Simulation summary

| formula | symmetry | case | functional | remark | result |
|---|---|---|---|---|---|
| BaTiO₃-based perovskite alloy with 1 Na on the Ba sublattice and 1 Ta on the Ti sublattice per 8 formula units | - | stress-free SQS, one configuration, sp. gr. Cm, pseudocubic c ≥ b ≥ a | r2SCAN+rVV10 | not checked against measurements | unit cell parameter a 3.998 angstrom; b 3.998 angstrom; length of lattice vector c 4.000 angstrom; volume per f.u. 63.95 Å^3; mean metal–anion–metal bridging angle between octahedra 172.9 deg; maximum deviation of the cell angles from 90° 0.2 deg |
| H grain boundary diffusion along the Σ9 (114)[11̄0] symmetric tilt boundary in fcc Rh | - | - | RPBE | the same calculation in r2SCAN missed its lab check | interstitial H migration energy along [11̄0] 0.15 eV; interstitial H migration energy along [221̄] 0.57 eV |
| In-Ga-Zn oxide (amorphous, 2:1:3 metal atomic ratio) | - | O atom (bonded to 1 In, 1 Ga and 2 Zn; 2.50 Å from the defect) at an O vacancy holding two H (charge +2; as one H on metal and a hydroxyl; the missing O was bonded to 3 In and 1 Zn; nearest metals In at 2.1 Å, In at 2.1 Å, Zn at 2.5 Å, In at 2.6 Å and Zn at 3.2 Å) | HSE06 on r2SCAN geometries | such values missed their lab check; a learned potential made the glass | C_Q(¹⁷O) -2.07 MHz |
| extra Y atom in H-free amorphous silicon oxycarbide with 9% C | - | net charge +3, mean of per-cell minimum-energy sites | DFT (r2SCAN) | the glass is a bond-switching model | net atomic charge of Y from Bader analysis 2.35 e; total spin moment M_tot 0.0 μB |
| In-Ga-Zn oxide (amorphous, 5:1:3 metal atomic ratio) | - | O atom (bonded to 2 In and 1 Ga; 3.40 Å from the defect) at an O vacancy (charge 0; the missing O was bonded to 4 In; nearest metals In at 1.8 Å, In at 1.9 Å, In at 1.9 Å, In at 3.6 Å and In at 3.7 Å) | HSE06 on r2SCAN geometries | such values missed their lab check; a learned potential made the glass | C_Q(¹⁷O) 4.81 MHz |
| amorphous Ga-Zn-O with Ga:Zn = 2:1 | - | O atom (bonded to 3 Ga; to 4 Ga without the defect; 3.73 Å from the defect) at interstitial H (charge +1; as a hydroxyl; nearest metals Ga at 2.3 Å, Zn at 2.6 Å, Zn at 2.6 Å, Ga at 3.0 Å and Zn at 3.3 Å) | LAK on r2SCAN geometries | such values missed their lab check; a learned potential made the glass | C_Q(¹⁷O) 4.78 MHz |
| an adatom of Nb on free-standing monolayer 2H-WS2 | - | - | r2SCAN+rVV10+SOC | the same atoms are lower as another defect; such values missed their lab check | (+/0) donor level above the valence band 0.67 eV; (+/0) donor level below the conduction band 1.04 eV; (+1/0) charge transition level relative to the vacuum level -5.05 eV; (0/-) acceptor level above the valence band 2.09 eV; (0/-) acceptor level below the conduction band -0.38 eV; (0/-1) charge transition level relative to the vacuum level -3.63 eV |
| hydrogen interstitial close to the amorphous Al₂O₃/amorphous SiO₂ interface | - | amorphous SiO₂ layer, 4.3 Å away from interface 2, bonded to 1 oxygen when the charge is +1 and to 1 silicon when it is -1 | hybrid DFT (HSE06) | one site in one model | total spin moment in charge state -1 0.00 μB; shortest bond length of the H atom, to Si, charge state -1 1.476 angstrom; atomic charge of H in the intrinsic atomic orbital basis, charge state -1 -0.21 e |
| N diffusion along the coincidence interface of Cu(111) with Ti(0001) | - | matched at 4:3 surface cells, rotated by 30°, Ti strained by -0.6% and -0.6% | DFT (r2SCAN) | this method missed its lab check; an idealized interface; the defect probably lies lower away from the interface | ΔE(N_i) relative to the most stable N state there 0.00 eV |
| P21/c Hf₀.₅Zr₀.₅O₂ with 12.5% of the cations replaced by Gd, charge-balanced by O vacancies at 3.12% site concentration | - | in-plane lattice fixed to the polar phase's (001) plane at 0% biaxial strain, most stable orientation of this phase, one Hf₁₄Zr₁₄Gd₄O₆₂ special quasirandom structure | HSE06 on r2SCAN+rVV10 geometries | not checked against measurements | energy relative to the polar orthorhombic Pca2_1 film -26.0 meV per formula unit |
| the first transition state in the aqueous cleavage of the Si-N bond of Si(NH2)2(OH)-NHSiH3 (a cluster model of silicon nitride) by HF | - | 4 further explicit waters, etchant at 1 mol/L, associative path; at this point: Si-F forms | ωB97M-V/SMD//B3LYP-D4 | - | Si(central)–N(leaving) Wiberg index 0.80; intrinsic atomic orbital (IAO) charge on the Si center 1.81 e; IAO partial charge of the leaving nitrogen atom -1.19 e; bond order (Wiberg) of the nascent Si–F bond 0.14 |
| β-Si₃N₄(0001) with NH₂ and NH coverages of 6.0 and 6.0 nm⁻² | - | band of the antisymmetric N-H stretch of NH2 bonded to Hf (2 modes per cell) at the reacting site after the step N-Hf(NH2)(NEtMe)2* + NH3 → N-Hf(NH2)2(NEtMe)* + HNEtMe (earlier: Hf(NEtMe)4 binds at N-H and loses NEtMe as HNEtMe, then NH3 replaces the grafted group's NEtMe with NH2, releasing HNEtMe), 1.5 nm² surface cell | r2SCAN+rVV10 | not checked against measurements; the product may have lower forms | IR intensity per cell with the field normal to the surface 0.9 km/mol |
| In-Ga-Zn oxide (amorphous, 10:1:1 metal atomic ratio) | - | O atom (bonded to 3 In; 3.56 Å from the defect) at an O vacancy (charge 0; the missing O was bonded to 2 In and 1 Ga; nearest metals Ga at 1.5 Å, In at 1.6 Å, In at 2.3 Å, In at 3.2 Å and In at 3.5 Å) | LAK on r2SCAN geometries | such values missed their lab check; a learned potential made the glass | C_Q(¹⁷O) 4.42 MHz |
| Ta (tantalum metal) | Im3̄m | randomly placed Ir atoms on Ta sites, defect-to-lattice-site ratio 3.0:100 | DFT (PBEsol) | - | rms displacement u_rms of atoms from their lattice sites 0.03 angstrom; peak principal strain w.r.t. the perfect crystal of equal volume, any cell, error up to 2 percentage points 0.2 % |
| TS of the silylation VCl₄(g) + SiHCl₃(g) → V(SiCl₃)Cl₃(g) + HCl(g) | - | on the S = 1/2 spin surface | ωB97X-D3(BJ) | spin-contaminated | H···Cl separation in the nascent bond 1.40 angstrom; H–Cl Mayer bond order (forming bond) 0.60 |
| a shorted capacitor of polar (Pca21) Hf0.5Zr0.5O2 (001) between Ti(0001) electrodes | - | 8 cation planes thick, ordered alloy, hcp Ti strained to fit the film, abrupt single-domain model, polarization counted from cubic fluorite | spin-polarized r2SCAN+rVV10 on geometries relaxed without spin | the same calculation in r2SCAN+rVV10 missed its lab check; includes any change in the interface's bonding | electron barrier change ΔΦn upon polarization switching (away from the electrode minus toward it) 0.49 eV |